{"formula": "cubic Y2O3", "sg": "Ia-3", "case": "Ge on Y's site next to Hf on Y's site, charge -1, spin 1/2, on the Y site with 6 O at a mean 2.28 Å and the Y site with 6 O at a mean 2.28 Å, about C1 symmetry, nucleus: Hf with 6 O at 1.97 to 2.22 Å, part of the defect, 3.86 Å from the atom with the most spin", "xc": "r2SCAN on HSE06 geometries", "integrated spin magnetization in the atom's Voronoi volume [electrons]": -0.001}
{"formula": "adsorbate-free Ta (110) facet", "case": "O atom (bonded to H and C, and to 2 Ta of the surface) of intact adsorbed HCOOH, at a coverage of 0.81/nm²", "xc": "PBEsol ΔSCF on r2SCAN+rVV10 geometries", "O 1s core-level binding energy relative to EF (calibrated against one experimental peak) [eV]": 534.24}
{"formula": "amorphous Ga-Zn-O with Ga:Zn = 1:5", "case": "Zn atom (bonded to 4 O; 3.49 Å from the defect) at interstitial H (charge -1; as H on metal; nearest metals Zn at 1.6 Å, Zn at 1.7 Å, Zn at 3.1 Å, Zn at 3.5 Å and Ga at 3.5 Å)", "xc": "r²SCAN", "remark": "such values missed their lab check; a learned potential made the glass; usually not the lowest form at this charge; includes a lasting rearrangement of the glass; the sign means little, as η is near 1", "⁶⁷Zn quadrupolar coupling constant C_Q [MHz]": 8.4, "η (EFG)": 0.98}
{"formula": "C", "sg": "Fd-3m", "case": "S on C's site at the Lomer edge dislocation, Burgers vector 1/2⟨110⟩, line along ⟨110⟩, glide plane (001), core structure: 5/7 ring, one defect per 10.1 Å of line", "xc": "dielectric-dependent r2SCAN hybrid on r2SCAN geometries", "remark": "the same calculation in r2SCAN missed its lab check in Si; the crystal between the cell's cores is strongly sheared", "defect–dislocation binding energy at midgap EF, q = 0 at the core and q = +1 in the bulk, positive for attraction [eV]": 5.89}
{"formula": "isolated Ti adatom on strained W(110) (in-plane εxx = εyy = −1.5%)", "xc": "RPBE", "remark": "not checked against measurements", "adatom migration barrier for hopping in the most favourable direction [eV]": 0.457}
{"formula": "α-Al2O3", "sg": "R-3c", "case": "Ga on Al's site next to Ga on Al's site, charge 0, atom: Ga with 6 O at 1.90 to 2.05 Å, part of the defect", "xc": "r2SCAN ΔSCF", "remark": "such values missed their lab check, which had only other elements", "Ga 2p XPS chemical shift vs. Ga on the Al site (q = 0) [eV]": -0.06, "initial-state component of the Ga 2p XPS chemical shift, referenced to gallium substituting for aluminum in the 0 charge state [eV]": -0.06, "final-state relaxation contribution to the Ga 2p BE shift (reference: Ga on the Al sublattice at charge 0) [eV]": 0.00}
{"formula": "low-cristobalite SiO2(101) with 4.9 single silanol groups per square nanometre", "case": "reaction O-Ni(C5H5)* + H2 → O-NiH* + CpH (co-reactant's ligand exchange; following O-H* + NiCp2 → O-Ni(C5H5)* + CpH; the grafted Ni is bonded to one O of the surface), surface cell area 1.63 nm²", "xc": "r2SCAN+rVV10", "d(H–C) at the TS (bond formed) [angstrom]": 1.55, "d(Ni–H) at the TS (bond formed) [angstrom]": 1.44, "d(H–H) at the TS (bond cleaved) [angstrom]": 2.15, "TS bond length r(Ni–C), shortest of 5 bonds broken in the reaction [angstrom]": 2.00, "TS bond length r(Ni–C), longest of 5 bonds broken in the reaction [angstrom]": 2.19, "lower bound on the imaginary vibrational wavenumber of the transition state [cm-1]": 676}
{"formula": "wurtzite AlN", "sg": "P63mc", "case": "Hf on Al's site next to a vacancy of N, charge 0, spin 1, about Cs symmetry, nucleus: Hf with 4 N at 2.07 to 2.90 Å, part of the defect and with the most spin", "xc": "HSE06", "remark": "hardly checked against measurements for such a metal; the orbital term is left out, and may be large; the isotropic part lacks core polarization", "¹⁷⁷Hf A-tensor eigenvalue of smallest magnitude [MHz]": 8.73, "¹⁷⁷Hf principal hyperfine coupling constant (middle by magnitude) [MHz]": 20.3, "¹⁷⁷Hf A-tensor eigenvalue of largest magnitude [MHz]": 36.9}
{"formula": "4H-SiC", "case": "(Mg_{Si}–Ti_{Si}) defect complex, 4H polytype, charge -1, spin 1/2, on the quasi-cubic site of Si and the quasi-cubic site of Si, about C1 symmetry, nucleus: Ti with 4 C at 1.92 to 2.03 Å, part of the defect, 4.97 Å from the atom with the most spin", "xc": "PBEsol on HSE06 geometries", "remark": "transition-metal guests' couplings missed their lab check; much of the isotropic part may be the PAW potential's error; the orbital term is left out, and may be large", "⁴⁷Ti Fermi contact term a_iso [MHz]": 1.23}
{"formula": "reaction HI* → H* + I* on Ru(0001) precovered with 1.9 (MeCp) per nm²", "case": "1.59 nm² surface supercell", "xc": "RPBE//rev-vdW-DF2", "remark": "the clean surface's value is doubtful; the clean surface's cell may differ in width", "transition-state destabilisation relative to the clean surface, both energies referenced to the gas (positive = less stable) [eV]": 0.33}
{"formula": "amorphous In-Zn oxide (In:Zn = 1:5)", "case": "In atom (bonded to 6 O; 3.76 Å from the defect) at an O vacancy holding one H (charge +1; as H on metal; the missing O was bonded to 1 In and 3 Zn; nearest metals Zn at 2.1 Å, Zn at 2.2 Å, Zn at 2.4 Å, In at 2.4 Å and Zn at 3.1 Å)", "xc": "r²SCAN", "remark": "such values missed their lab check, which had only other elements; a learned potential made the glass", "nuclear quadrupole interaction constant C_Q(¹¹⁵In) [MHz]": -236, "η (EFG)": 0.29}
{"formula": "orthorhombic Hf1 O2", "sg": "Pca21, orthorhombic", "case": "(C_{O}–Si_{Hf}) defect complex, charge state -2, 4-fold coordinated O site, C1 symmetry", "xc": "PBEsol at r2SCAN's lattice", "average distance between the defect Si atom and 2 neighboring O atoms [angstrom]": 1.710, "bond length r(C–Si) in the defect centre [angstrom]": 1.853}
{"formula": "Au(111) (clean surface)", "case": "ordered monolayer of the phosphonic acid C10H6F17O3P (R-PO(OH)2 → RPO3* + H2, R = 1H,1H,2H,2H-perfluorodecyl)", "xc": "BEEF-vdW on rev-vdW-DF2 geometries", "remark": "not checked against measurements; without the herringbone reconstruction; a small difference, which magnifies errors", "ΔE per added molecule (2.29 → 2.75 molecules/nm², ΔE < 0 favorable) [eV]": 0.4, "ΔE per added molecule (2.75 → 3.43 molecules/nm², ΔE < 0 favorable) [eV]": 0.7}
{"formula": "amorphous In-Ga-O with In:Ga = 3:1", "case": "O atom (bonded to 3 In; 2.93 Å from the defect) at an O vacancy holding two H (charge +2; as one H on metal and a hydroxyl; the missing O was bonded to 3 In and 1 Ga; nearest metals In at 2.1 Å, Ga at 2.2 Å, In at 2.2 Å, In at 2.5 Å and In at 3.4 Å)", "xc": "LAK on r2SCAN geometries", "remark": "such values missed their lab check; a learned potential made the glass", "¹⁷O QCC (C_Q) [MHz]": 5.07}
{"formula": "amorphous InGaZnO4", "case": "O atom (neighbours Ga at 1.83 Å (which has 4 O), Zn at 2.01 Å (4 O), In at 2.11 Å (4 O); 2.61 Å from the defect) at an O vacancy holding one H (charge -1; as H on metal; the missing O was bonded to 1 In, 1 Ga and 1 Zn; nearest metals Ga at 1.7 Å, Zn at 1.7 Å, In at 2.4 Å, Ga at 2.6 Å and In at 2.9 Å)", "xc": "r²SCAN", "remark": "such values missed their lab check; a learned potential made the glass; it may ionize in a larger cell; metals trap two of the electrons, and in HSE06 such forms are almost never as stable as charge +1", "¹⁷O QCC (C_Q) [MHz]": 4.79, "η (EFG)": 0.36}
{"formula": "Mg solute at the fcc Ir Σ3 (111)[1-10] STGB (coherent twin)", "case": "on Ir sites, solute coverage 5.21 atoms/nm²", "xc": "PBEsol+SOC + Landauer transport", "remark": "the same calculation in r2SCAN missed its lab check on pure metals' clean boundaries; may not be converged", "change in specific resistance relative to the clean grain boundary [fΩ m²]": 0.608, "AR [fΩ m²]": 0.745, "R̄ [%]": 57.6, "area-normalised Landauer conductance, G/A [×10¹⁵ S/m²]": 0.7725}
{"formula": "diamond cubic Si", "sg": "Fd-3m, cubic", "case": "(Bi_{Si}–Te_{Si}) defect complex, charge 0, spin 1/2, about C3v symmetry, nucleus: Si with 4 Si at 2.35 to 2.36 Å, 5.72 Å from the atom with the most spin, mean of 6 alike", "xc": "HSE06", "remark": "probably depends on the cell's size; the isotropic part lacks core polarization", "isotropic HFCC of ²⁹Si [MHz]": -21.5, "anisotropic ²⁹Si hyperfine constant b (A∥ = a + 2b) [MHz]": -0.32}
{"formula": "alpha-GaN", "case": "(B_{Ga}–Cd_{Ga}) defect complex, charge 0, spin 1/2, about C1 symmetry, nucleus: N with 1 B at 1.65 Å and 3 Ga at 2.00 to 2.01 Å, 2.51 Å from the atom with the most spin", "xc": "r2SCAN on HSE06 geometries", "¹⁴N nuclear quadrupole coupling constant [MHz]": 0.98, "integrated spin magnetization in the atom's Voronoi volume [electrons]": 0.084}
{"formula": "cubic Al1 As1", "sg": "F-43m, cubic", "case": "Mn_Al at the Al core of the perfect 60° dislocation, Burgers vector 1/2⟨110⟩, line along ⟨110⟩, glide plane (111), core structure: glide set, with a 5/7 ring and a single period, one defect per 16.1 Å of line", "xc": "r²SCAN", "remark": "this method missed its lab check in Si", "binding energy to the dislocation in charge state 0 (positive = attractive) [eV]": 1.25}
{"formula": "AlAs:Ge (F-43m, N_Ge = 6.8×10²⁰ cm⁻³, 3.12% of Al sites)", "case": "periodic neutral impurities, r2SCAN lattice of the undoped host, spin-orbit coupling neglected", "xc": "LAK on r2SCAN geometries", "remark": "not checked against measurements", "EV(doped) − EV(undoped) with the host cores aligned [eV]": -0.015, "remaining spectral weight at the top of the valence band [%]": 100, "Ge character of the VBM [%]": 0.8, "valence band edge spin splitting (minority minus majority) [eV]": 0.014, "CBM shift upon doping, with host-core alignment [eV]": -0.026, "Bloch spectral weight of the CB edge [%]": 99}
{"formula": "hafnon (HfSiO4)", "case": "In_{i} defect, minimum-energy geometry along the jump path", "xc": "HSE06", "remark": "a rival form or path lies close; not checked against measurements", "trace of the relaxation volume tensor for q = +1, EF at the VBM [Å³]": 19.1, "relaxation volume ΔV_rel of the +1 charge state, Fermi energy at the conduction band edge [Å³]": 23.0}
{"formula": "reaction ZrCp2Cl2* + Al(C2H5)3* → Al(C2H5)3Cl* + ZrCp2Cl* on Al-terminated D023-ZrAl3(110)", "xc": "rev-vdW-DF2", "zirconium-chlorine distance in the activated complex (bond being broken) [angstrom]": 3.24, "Cl-Al bond length in the transition state (forming bond) [angstrom]": 3.87, "imaginary frequency of the transition state (magnitude, rigid slab) [cm-1]": 83, "net Bader charge of the adsorbate at the transition state [e]": -0.91, "ZPE correction to the forward barrier [eV]": 0.00}
{"formula": "monoclinic HfO2(010) film with Mo(110) top and bottom electrodes and 5.6 × 10¹⁴ cm⁻² of extra oxygen", "case": "Mo atom (bonded to 1 H at 1.84 Å and 10 Mo at 2.63 to 3.17 Å; bonded to the added H; 2.0 Å into the electrode from the electrode's outer plane) at interstitial H (3.3 Å into the electrode from the electrode's outer plane) in a stack", "xc": "r²SCAN", "remark": "one small model of the interface", "ground-state Bader charge of Mo [e]": 0.12}
{"formula": "CH3C(CH2)OH* → CH3C(CH)OH* + H* on the Al-terminated NiAl(100) surface", "xc": "harmonic transition-state theory on r2SCAN+rVV10//rev-vdW-DF2", "remark": "the same calculation in rev-vdW-DF2 missed its lab check on barriers; further bonds break past the saddle", "log10 of the forward rate constant in s⁻¹ at 200 °C": -1.9, "log10 of the forward rate constant in s⁻¹ at 300 °C": 0.7, "log10 of the forward rate constant in s⁻¹ at 400 °C": 2.5, "base-10 logarithm of the per-site reverse rate constant in s⁻¹ at 300 °C and unit coverages": 2.7, "reactive sticking coefficient at 300 °C (log10)": 0.0}